| formula | space group | theory | result |
|---|---|---|---|
| ScZrAl | I4mm, no. 107 | PBEsol | N(E) within ~0.4 eV of E_F 0.853 states/eV per atom |
| Al2S3 | Cmc21 | LDA | atomic volume 18.8 Å³/atom |